- SrMgAl (P4/nmm, No. 129): DFT-r2SCAN density 2.603 g/cm³, mean distance to the nearest neighbour 3.103 Å, lattice constant a 4.733 Å, lattice constant c 7.913 Å, mean distance from the Al site to its 4 nearest neighbours 2.914 Å
- Nb8Ag3Pd (C2/m, No. 12): DFT-r2SCAN density 9.344 g/cm³, mean distance to the nearest neighbour 2.767 Å, lattice constant a 8.676 Å, lattice constant b 6.941 Å, lattice constant c 7.256 Å, β of the conventional cell 107.4 °
- wurtsalt ZnZrN2 (P3m1): DFT-r2SCAN density 6.226 g/cm³, mean distance to the nearest neighbour 2.038 Å, lattice constant a 3.281 Å, lattice constant c 5.283 Å, mean distance from the Zr site to its 6 nearest neighbours 2.232 Å
- Mn2Fe4Al3In3 (I4/mmm): DFT-r2SCAN density 6.921 g/cm³
- BaInGaTe4 (P-42m, No. 111): DFT-r2SCAN density 5.290 g/cm³, mean distance to the nearest neighbour 2.813 Å, lattice constant a 8.641 Å, lattice constant c 6.998 Å, mean distance from the In site to its 4 nearest neighbours 2.808 Å
- PdNi2Ge4 (R-3m): DFT-r2SCAN density 8.034 g/cm³, mean distance to the nearest neighbour 2.428 Å, lattice constant a 3.809 Å, lattice constant c 25.38 Å, mean distance from the Pd site to its 8 nearest neighbours 2.607 Å
- Ca2Si3 (C2/m, No. 12): DFT-r2SCAN density 2.358 g/cm³, mean distance to the nearest neighbour 2.578 Å, lattice constant a 6.065 Å, lattice constant b 5.919 Å, lattice constant c 6.485 Å, β of the conventional cell 95.87 °
- Y3Al (Pm-3m, No. 221): DFT-PBEsol density 4.664 g/cm³, mean distance to the nearest neighbour 3.331 Å, lattice constant a 4.711 Å, mean distance from the Y site to its 12 nearest neighbours 3.331 Å
- Sn2In2STe4 (P-3m1): r2SCAN+rVV10 density 6.212 g/cm³, mean distance to the nearest neighbour 2.937 Å, lattice constant a 4.278 Å, lattice constant c 17.03 Å, mean distance from the In site to its 6 nearest neighbours 3.019 Å
- CdPb3Ga4O10 (P1, No. 1): DFT-PBEsol density 7.264 g/cm³, mean distance to the nearest neighbour 1.940 Å, lattice constant a 5.470 Å, lattice constant b 6.095 Å, lattice constant c 8.868 Å, mean distance from the Cd site to its 7 nearest neighbours 2.483 Å
- RuMo3C2N2 (P-3m1, No. 164): DFT-PBEsol density 9.306 g/cm³, mean distance to the nearest neighbour 2.144 Å, lattice constant a 2.857 Å, lattice constant c 11.13 Å, mean distance from the Ru site to its 6 nearest neighbours 2.167 Å
- MoW2Co (Ama2, No. 40): DFT-r2SCAN density 14.81 g/cm³, mean distance to the nearest neighbour 2.514 Å, lattice constant a 4.918 Å, lattice constant b 6.903 Å, lattice constant c 6.904 Å, mean distance from Mo to its 14 nearest neighbours 2.845 Å